Y6Rh2Ga in Immm / r2SCAN / permittivity at 633 nm (ε1) -1.1 / permittivity at 633 nm (ε2) 19
Sc2CoAu in P4/mmm / r2SCAN / permittivity at 633 nm (ε1) 2.2 / permittivity at 633 nm (ε2) 12
Ba2Pt3AuGe4 in P-4m2 / r2SCAN / permittivity at 633 nm (ε1) -8.6 / permittivity at 633 nm (ε2) 17
RhIrPd in P-3m1 / r2SCAN / permittivity at 633 nm (ε1) -29 / permittivity at 633 nm (ε2) 28